First-principles data

- rutile MoO<sub>2</sub> in P4<sub>2</sub>/mnm: rSCAN average DOS within approximately ±0.4 eV of the Fermi level 0.361 states/eV per atom
- Ag<sub>2</sub>GeO<sub>3</sub> in Pmmn: PBE+rVV10L (remark: doubtful) average DOS within approximately ±0.4 eV of the Fermi level 0.112 states/eV per atom
- rock-salt TiC in Fm-3m: PBE average DOS within approximately ±0.4 eV of the Fermi level 0.162 states/eV per atom
- Pt<sub>3</sub>VSe<sub>8</sub> in P-3m1, ε = +2% along [1-100], all other strain components zero: PBE+D3(BJ) average DOS within approximately ±0.4 eV of the Fermi level 0.388 states/eV per atom, spin polarization P close to the Fermi level 43.47 %, largest on-site spin moment 1.596 μ_B, E(ε) − E(0) 3.338 meV atom⁻¹, longitudinal stress in uniaxial tension (+) or compression (−) 2.862 GPa
- Al<sub>6</sub>ZnAgHf<sub>4</sub> in C2/m: PBE+rVV10L average DOS within approximately ±0.4 eV of the Fermi level 0.559 states/eV per atom
- Ru<sub>2</sub>Si in Pnma: r2SCAN average DOS within approximately ±0.4 eV of the Fermi level 0.728 states/eV per atom
- Mo<sub>3</sub>NbN<sub>4</sub> in P-6m2, -0.5% biaxial strain parallel to (0001): r2SCAN (remark: doubtful: the average over energy may be far from the value at the Fermi level itself, and can even change the other way) average DOS within approximately ±0.4 eV of the Fermi level 0.439 states/eV per atom
- CoNi3Si8 in C2/m, +1.2% shear strain between [010] and [100]: LDA average DOS within approximately ±0.4 eV of the Fermi level 0.188 states/eV per atom, E(ε) − E(0) 0.382 meV atom⁻¹, stress in shear 0.787 GPa
- V<sub>3</sub>Sr<sub>4</sub>O<sub>10</sub> in I4/mmm, +0.5% biaxial strain parallel to (001): PBE average DOS within approximately ±0.4 eV of the Fermi level 0.336 states/eV per atom, spin polarization P close to the Fermi level 23.42 %, largest on-site spin moment 0.417 μ_B, E(ε) − E(0) 0.529 meV atom⁻¹, average in-plane stress (tensile positive) 1.219 GPa
- Al<sub>6</sub>Ni<sub>2</sub>WTi<sub>3</sub> in P2/m: PBE average DOS within approximately ±0.4 eV of the Fermi level 0.614 states/eV per atom
- Fe2PtNi in Pmm2: LDA average DOS within approximately ±0.4 eV of the Fermi level 0.916 states/eV per atom, spin polarization P close to the Fermi level -31.54 %, largest on-site spin moment 2.761 μ_B
- Si7C4Ge3 in Imm2, +3% biaxial strain in the (001) plane: PBE average DOS within approximately ±0.4 eV of the Fermi level 0.132 states/eV per atom
- GeSi<sub>5</sub>C<sub>5</sub>Sn in Pm, +2% (001) biaxial strain, out-of-plane dimension fixed: PBE+D3(BJ) average DOS within approximately ±0.4 eV of the Fermi level 0.101 states/eV per atom, E(ε) − E(0) 11.26 meV atom⁻¹, average in-plane stress (tensile positive) 7.082 GPa
- AlHf in P4/mmm: PBEsol average DOS within approximately ±0.4 eV of the Fermi level 0.713 states/eV per atom, energy relative to the ordered P-6m2 structure -162.7 meV atom⁻¹
- MoWSe<sub>2</sub>Te<sub>2</sub> in Pm: PBE average DOS within approximately ±0.4 eV of the Fermi level 0.306 states/eV per atom
- ReMoWO9 in P3m1: PBE average DOS within approximately ±0.4 eV of the Fermi level 0.142 states/eV per atom
- Al<sub>3</sub>Nb<sub>2</sub>Ti<sub>3</sub> in P6<sub>3</sub>/mcm, +0.75% biaxial strain parallel to (10-10): PBEsol average DOS within approximately ±0.4 eV of the Fermi level 0.882 states/eV per atom, E(ε) − E(0) 0.442 meV atom⁻¹, average in-plane stress (tensile positive) 1.098 GPa
- Sn<sub>3</sub>CuAu<sub>2</sub> in Cm, -3% biaxial strain parallel to (010): r2SCAN average DOS within approximately ±0.4 eV of the Fermi level 0.342 states/eV per atom, average in-plane stress (tensile positive) -4.092 GPa
- Pd<sub>3</sub>CoSi<sub>8</sub> in Pmmm: RPBE average DOS within approximately ±0.4 eV of the Fermi level 0.248 states/eV per atom
- Mo<sub>2</sub>WNbS<sub>8</sub> in P3m1, under uniaxial strain of -0.75% in the [1-100] direction: GFN1-xTB (tight binding) average DOS within approximately ±0.4 eV of the Fermi level 0.235 states/eV per atom, E(ε) − E(0) 0.397 meV atom⁻¹, longitudinal stress in uniaxial tension (+) or compression (−) -1.080 GPa
- Pb<sub>8</sub>LaCa<sub>3</sub> in P-4m2: optB88-vdW average DOS within approximately ±0.4 eV of the Fermi level 0.655 states/eV per atom
- RhRu<sub>5</sub> in P-3m1, -1.2% biaxial strain parallel to (0001): AM05 average DOS within approximately ±0.4 eV of the Fermi level 0.875 states/eV per atom, E(ε) − E(0) 8.535 meV atom⁻¹, average in-plane stress (tensile positive) -8.995 GPa
- GaB<sub>5</sub>N<sub>3</sub>P<sub>3</sub> in P3m1: LDA average DOS within approximately ±0.4 eV of the Fermi level 0.100 states/eV per atom
- Co2Ni6Si3Ge in P3m1, at 5 GPa: PBEsol average DOS within approximately ±0.4 eV of the Fermi level 0.613 states/eV per atom
- HFeSe<sub>2</sub> in P-1: PBE average DOS within approximately ±0.4 eV of the Fermi level 0.777 states/eV per atom, largest on-site spin moment 1.075 μ_B
- NiPt<sub>7</sub>Ge<sub>2</sub>Si<sub>6</sub> in Pm, under uniaxial strain of +0.8% in the [100] direction: PBE average DOS within approximately ±0.4 eV of the Fermi level 0.263 states/eV per atom
- LiMnNbO4 in Imma: r2SCAN (remark: not the ground state) average DOS within approximately ±0.4 eV of the Fermi level 0.271 states/eV per atom, spin polarization P close to the Fermi level 33.87 %, largest on-site spin moment 4.065 μ_B
- MoW<sub>2</sub>TaS<sub>8</sub> in P-6m2: PBE+D3(BJ) average DOS within approximately ±0.4 eV of the Fermi level 0.174 states/eV per atom
- HfNbIr2O8 (hafnium niobium iridium oxide) in C2/m, No. 12: LDA average DOS within approximately ±0.4 eV of the Fermi level 0.318 states/eV per atom
- TiNb5C3N3 in Cm, -1.6% biaxial strain in the (010) plane: r2SCAN average DOS within approximately ±0.4 eV of the Fermi level 0.366 states/eV per atom
- NbSiC<sub>2</sub> in P3m1, P3m1 ordering, 38% unlike pairs: PBE average DOS within approximately ±0.4 eV of the Fermi level 0.373 states/eV per atom, energy relative to the ordered P63mc structure -50.23 meV atom⁻¹
- Al<sub>3</sub>Ta<sub>2</sub>C<sub>4</sub> in P6<sub>3</sub>/mmc: r2SCAN+SOC average DOS within approximately ±0.4 eV of the Fermi level 0.126 states/eV per atom